Simulation summary

With detailed balance with unit sticking on RPBE//rev-vdW-DF2, we obtain for atomic F adsorbed on Si-terminated PtSi(011) (axes b < a < c) (remark: the same calculation in rev-vdW-DF2 missed its lab check on binding energies) a log10 of the desorption rate constant in s⁻¹ at 200 °C of -41.3, a log10 of the desorption rate constant in s⁻¹ at 300 °C of -31.5 and a log10 of the desorption rate constant in s⁻¹ at 400 °C of -24.7.

With ωB97M-V//ωB97X-D3(BJ), we obtain for the reaction CoF⁺(g) → Co(g) + F⁺(g) (remark: not checked against measurements) an energy change on dissociation at 0 K of 13.59 eV.

Calculations on vacancy-assisted diffusion of substitutional P on N sites in rock-salt zirconium nitride (space group Fm-3m, No. 225) (path: the lowest for long-range travel) with DFT-PBEsol (remark: not checked against measurements) yield a migration barrier E<sub>m</sub> of 3.82 eV, a pressure derivative of the migration barrier, dE_m/dP of 3.7 Å^3, a strain derivative of the migration barrier for biaxial strain in the (001) plane (tensile positive), minimum over orientations of -390 meV/%, a maximum ∂E<sub>m</sub>/∂ε<sub>biax</sub> over orientations, (001) plane, tensile strain positive of 45 meV/%, a lowest (signed) strain coefficient of the migration energy among orientations, under uniaxial tension along [100] of -163 meV/% and a largest (most positive) strain coefficient of the migration energy among orientations, under uniaxial tension along [100] of 201 meV/%.

Calculations on the oxidation of the Ge–Si linkage in the SiGe model compound GeH(SiH<sub>3</sub>)(OH)–SiH<sub>3</sub> with AcOOH in H2O (3 further explicit waters, etchant at 1 mol/L, multistep oxidation) with LC-ωPBE-D3(BJ)/SMD//B3LYP-D4 (remark: this method missed its lab check; ωB97M-V's barriers for Ge and SiGe are far above those from measured etch rates) yield a Gibbs free energy of activation ΔG‡ at 25 °C for the greatest climb from the reactants or any previously reached minimum of 94.9 kJ mol⁻¹ and a decadic logarithm of the Eyring–Polanyi rate per bond in s⁻¹ at 25 °C with etchant at 1 mol dm⁻³ of -3.8.

With transition-state theory on rev-vdW-DF2//r²SCAN+rVV10, we obtain for tricarbonyl(trimethylenemethane)ruthenium adsorbed on a full inhibitor layer of butylamine (bound by BuNH2 → C4H11N*; 1.7 per nm²), less one molecule per cell, on a-Si<sub>3</sub>N<sub>4</sub> with an areal density of 4.3 per nm² for NH<sub>2</sub> and 4.3 per nm² for NH (1.16 nm² cell) (remark: not checked against measurements; one patch of a glass that a learned potential made; the slab has a lower form; with estimated vibrations) an Arrhenius activation energy E<sub>a</sub>,des for desorption of the intact molecule, T = 250 °C of 0.52 eV, a lg(k<sub>des</sub>/s⁻¹), molecular desorption, T = 150 °C of 11.4 and a lg(k<sub>des</sub>/s⁻¹), molecular desorption, T = 250 °C of 12.6.

Calculations on the reaction MoCl5 → MoCl4* + Cl* at a full inhibitor layer of hexafluoroacetylacetone (enol) (bound by Hhfac + OH* → C5HO2F6* + H2O; 2.7 per nm²), less one molecule per cell, on amorphous Al<sub>2</sub>O<sub>3</sub> film surface with an areal OH density of 7.2/nm² (1.11 nm² cell) with r²SCAN+rVV10 (remark: one patch of a glass that a learned potential made; the slab has a lower form) yield a q<sub>Bader</sub> of the reacting Al atom at the transition state of 2.58 e, a q<sub>Bader</sub> of the reacting O atom at the transition state of -1.32 e, a q<sub>Bader</sub> of the reacting Mo atom at the transition state of 2.20 e and a q<sub>Bader</sub> of the reacting Cl atom at the transition state of -0.59 e.

With RPBE, we obtain for a single Ru adatom on Ru(0001) with W in a quarter of its top layer (remark: not checked against measurements; the added element's arrangement is assumed) an E<sub>d</sub> (hopping, easiest direction) of 0.653 eV.

With DFT-r2SCAN, we obtain for an O atom (bonded to 2 Ga and 1 Zn at 1.86 to 1.91 Å) in reduced-density amorphous InGaZnO<sub>4</sub> (ρ = 4.75 g cm⁻³) (defect-free, quenched sample 3) (remark: such values missed their lab check; a learned potential made the glass) a nuclear quadrupole coupling constant C_Q of ¹⁷O of 4.60 MHz and a η (EFG) of 0.70.

With DFT-r2SCAN, we obtain for indium-doped HfO<sub>2</sub>, monoclinic P21/c polymorph, 6.25% cation-site substitution, 1.56% of O sites vacant as compensation (clamped to the polar phase's (111) plane at -2% biaxial strain, in its own lowest orientation, one quasi-random Hf30In2O63 cell) (remark: not checked against measurements; the monoclinic phase is strongly distorted) a pseudocubic lattice parameter, shortest axis of 5.040 Å, an intermediate pseudo-cubic cell parameter of 5.156 Å and a largest pseudocubic lattice parameter of 5.357 Å.

With r²SCAN ΔSCF on r²SCAN+rVV10 geometries, we obtain for a C atom (bonded to H and 2 C; one of 2 alike) of intact adsorbed benzene on bare Si(100) slab with p(2×2) dimer buckling (coverage 0.85 per nm²) an E<sub>B</sub>(C 1s) (adsorbate-free surface E<sub>vac</sub> = 0, calibrated to one experimental line) of 289.06 eV.

Calculations on CaHg3 (space group P63/mmc) (r2SCAN structure) with r²SCAN + Boltzmann transport with a constant mean free path (remark: not checked against measurements) yield a transverse Lorentz-force magnetoresistance Δρ/ρ (mean over three axes, B × MFP = 100 T nm) of 4.6 %, a transverse Lorentz-force magnetoresistance Δρ/ρ (mean over three axes, B × MFP = 1000 T nm) of 79 %, an orbital magnetoresistance with field parallel to current (average of three axes, B times mean free path = 100 T nm) of 2.6 % and an orbital magnetoresistance with field parallel to current (average of three axes, B times mean free path = 1000 T nm) of 38 %.

With DFT-PBEsol, we obtain for Mg-doped polar orthorhombic Hf<sub>0.5</sub>Zr<sub>0.5</sub>O<sub>2</sub> (Pca2₁) with Mg on 3.12% of cation sites and charge-compensating vacancies on 1.56% of O sites (stress-free, one quasi-random Zr16Hf15MgO63 cell, lowest unconstrained path found for polarization reversal in 32 formula units) (remark: not checked against measurements; its saddle is one of uniform reversal) a polarization switching barrier of 42.7 meV per formula unit.

Calculations on an In atom (bonded to 6 O; 3.41 Å from the defect) at interstitial H (charge -1; as H on metal; nearest metals Zn at 1.7 Å, In at 2.3 Å, In at 2.4 Å, In at 2.5 Å and In at 3.0 Å) in amorphous indium gallium zinc oxide with an atomic ratio of In:Ga:Zn = 4:1:1 with HSE06 on r²SCAN geometries (remark: such values missed their lab check, which had only other elements; a learned potential made the glass; usually not the lowest form at this charge; includes a lasting rearrangement of the glass) yield a QCC C_Q for In-115 of 232 MHz.

With DFT-r2SCAN, we obtain for W on Ta's site in amorphous Ta4N (mean over sites) (remark: a learned potential made the glass) a Bader charge of W of -0.38 e, a W Bader volume of 19.3 Å^3, an atomic magnetic moment of W of 0.0 Bohr magnetons and a d<sub>NN</sub> of W of 2.13 Å.

With r²SCAN+rVV10, we obtain for polar orthorhombic (Pca21) ZrO2 with Yb on 6.25% of the cation sites and compensating vacancies on 1.56% of the O sites (stress-free, one quasi-random Zr30Yb2O63 cell) a density (ρ) of 6.212 g/cm^3 and an effective polar optical phonon frequency of 300 cm⁻¹.

With r²SCAN+rVV10, we obtain for MoOCl4 adsorbed on amorphous SiO2 with 4.1 Si-CH3 per nm² (1.45 nm² cell) (remark: not checked against measurements; one patch of a glass that a learned potential made; the slab may have a lower form) a molecular E<sub>ads</sub>, negative for exothermic adsorption of -0.59 eV.

With LC-ωPBE, we obtain for an N DB with two Si back bonds near the Si<sub>3</sub>N<sub>4</sub>/(001) Si interface (4.4 Å into the amorphous Si3N4 from interface 1, total charge 0, reaction: N• + H2 → N-H + H) (remark: one path at one site in one model; the products have a lower arrangement; not checked against measurements) a back-reaction barrier, E<sub>b</sub>,rev of 0.72 eV.

With DFT-PBEsol, we obtain for iron (space group Im-3m, No. 229) (in shear on (110) along [1-10], other stresses relaxed) a net magnetic moment of the 1-atom cell under a shear strain of 0% of 2.1 Bohr magnetons, a net magnetic moment of the 1-atom cell under a shear strain of 1.4% of 2.1 Bohr magnetons, a net magnetic moment of the 1-atom cell under a shear strain of 3.5% of 2.1 Bohr magnetons, a net magnetic moment of the 1-atom cell under a shear strain of 7% of 2.1 Bohr magnetons, a net magnetic moment of the 1-atom cell under a shear strain of 10.5% of 2.12 Bohr magnetons and a net magnetic moment of the 1-atom cell under a shear strain of 14% of 2.14 Bohr magnetons.

With r²SCAN+rVV10, we obtain for (dimethylamino)trimethylsilane adsorbed on chlorinated monoclinic HfO2(-111), with 2.3 terminal Cl and 6.9 bridging Cl per nm² (1.31 nm² cell) (remark: includes the strain of a crowded layer) a closest approach of the molecule's H to any surface Cl atom of 2.81 Å and a Bader net charge of the adsorbate of 0.01 e.

Calculations on an H atom (neighbours In at 1.83 Å (which has 4 O), In at 2.20 Å (5 O); nearest O at 2.83 and 2.92 Å) at an O vacancy holding one H (charge +1; as H on metal; the missing O was bonded to 3 In; nearest metals In at 2.1 Å, In at 2.3 Å, In at 3.1 Å, In at 3.7 Å and In at 3.9 Å) in non-crystalline In<sub>2</sub>O<sub>3</sub> with DFT-r2SCAN (remark: such values missed their lab check, which had only other elements; a learned potential made the glass; includes a lasting rearrangement of the glass) yield a C_Q (e²qQ/h) of ²H of 0.040 MHz and a η (EFG) of 0.51.

With DFT-r2SCAN, we obtain for an O atom (bonded to 3 In and 1 Zn; 3.45 Å from the defect) at an O vacancy holding one H (charge +1; as H on metal; the missing O was bonded to 4 In; nearest metals In at 2.1 Å, In at 2.2 Å, In at 2.8 Å, Zn at 3.2 Å and In at 3.2 Å) in amorphous indium zinc oxide with an atomic In:Zn ratio of 1:1 (remark: such values missed their lab check; a learned potential made the glass; includes a lasting rearrangement of the glass) a nuclear quadrupole coupling constant C_Q of ¹⁷O of 3.98 MHz and a η (EFG) of 0.14.

Calculations on the surface reaction NH* + O* → OH* + N* on the Al/Ni-terminated NiAl(110) surface with r²SCAN+rVV10//rev-vdW-DF2 (remark: not checked against measurements) yield a ΔE<sub>rxn</sub> (species adsorbed separately) of 0.81 eV.

With HSE06 ΔSCF, we obtain for a Si atom (bonded to 1 F at 1.60 Å, 1 O at 1.64 Å and 2 Si at 2.35 to 2.37 Å; bonded to the added F; 2.7 Å into the Si from the interface) at a regular Si-Si bond with added 2 F (charge 0; 1.1 Å into the Si from the interface) in a stack of SiO<sub>2</sub>/Si(001) stack (structure 2) (remark: atoms' shifts narrowly missed their lab check; one small model of the interface; the frozen core made Si's shifts 12% too large in test molecules) a Si 2p binding energy shift with respect to the same atom without the defect of 0.96 eV.

With RPBE, we obtain for interstitial F at the coincidence interface of Al-terminated θ-CuAl2(001) with TiN(001) (one solute atom per 0.72 nm², matched at 1:4 surface cells, rotated by 0°, TiN strained by 0.3% and 0.3%) (remark: the same calculation in r2SCAN missed its lab check; an idealized interface, with no sites tried inside the TiN) a Rice-Wang embrittlement energy per solute atom, signed negative for embrittlers and positive for cohesion enhancers, solute ending up on the CuAl<sub>2</sub> fracture surface of -0.75 eV.

Calculations on the Y adatom on Al-terminated D019 Al3Y(10-11) (ideal cut, lowest-energy termination) with DFT-PBEsol (remark: the same calculation in r2SCAN missed its lab check on pure metals' adatoms; its lowest form is Y on Al's site plus Al adatom; a lower path may exist; this ideal face wouldn't be stable in equilibrium) yield an activation energy for migration across [010] of 1.44 eV, an E<sub>f</sub> + E<sub>m</sub>, diffusion ⊥ [010], stoichiometric, 300 °C of 2.70 eV and a hopping barrier across [010] measured from the deepest metastable state on the hop path of 1.13 eV.

With DFT-PBEsol, we obtain for Sb:ZrO<sub>2</sub> in the antipolar Pbca phase, 12.5 cation% Sb, with compensating V_O on 3.12% of O sites (stress-free, one quasi-random Zr28Sb4O62 cell) (remark: not checked against measurements) a pseudocubic lattice parameter, shortest axis of 5.077 Å, an intermediate pseudo-cubic cell parameter of 5.124 Å and a largest pseudocubic lattice parameter of 5.260 Å.

Calculations on the first-order saddle point on the gas-phase protolysis pathway from SiHCl<sub>3</sub> + N<sub>2</sub>H<sub>4</sub> to SiCl<sub>3</sub>NHNH<sub>2</sub> + H<sub>2</sub> (singlet path) with ωB97X-D3(BJ) yield a H–H distance of the bond being formed of 1.06 Å and a MBO(H–H) for the bond being formed of 0.42.

With ωB97M-V without VV10//ωB97X-D3(BJ), we obtain for gaseous PMe2(OSiMe3) (name: dimethyl(trimethylsiloxy)phosphine) (remark: not checked against measurements) a rotationally averaged electronic polarisability in the static limit of 17.6 Å^3.

Calculations on gaseous RhBr4 (name: rhodium tetrabromide) with B2GP-PLYP-D3(BJ)//ωB97X-D3(BJ) yield a ΔE<sub>elec</sub> (quartet − doublet) of 0.97 eV.

Calculations on an O atom (bonded to 1 Ga and 3 Zn at 1.97 to 2.05 Å) in amorphous indium gallium zinc oxide with an atomic ratio of In:Ga:Zn = 1:1:4 (defect-free, quenched sample 2) with DFT-r2SCAN (remark: such values missed their lab check; a learned potential made the glass) yield a nuclear quadrupole coupling constant C_Q of ¹⁷O of -2.16 MHz and a η (EFG) of 0.41.

Calculations on the inversion boundary (IDB* model) with (10-10) boundary plane in indium phosphide (space group P6<sub>3</sub>mc, No. 186) (repeated every 29 Å) with TASK on r²SCAN geometries (remark: not checked against measurements; a shift away from the gap comes only from the repetition) yield a calculated decrease in band gap of -0.031 eV, a ΔE<sub>v</sub> relative to the perfect crystal of -0.005 eV and an E<sub>CBM</sub> − E<sub>CBM</sub>(perfect crystal) of 0.026 eV.

Calculations on a Ga atom (bonded to 5 O; 1.96 Å from the defect) at an O vacancy (charge +2; the missing O was bonded to 1 In, 1 Ga and 2 Zn; nearest metals Zn at 1.9 Å, Ga at 2.0 Å, In at 2.0 Å, Zn at 2.7 Å and Zn at 3.7 Å) in amorphous indium gallium zinc oxide with an atomic ratio of In:Ga:Zn = 2:1:1 with LAK on r²SCAN geometries (remark: such values missed their lab check; a learned potential made the glass; includes a lasting rearrangement of the glass) yield a C_Q(⁷¹Ga) of 27.1 MHz.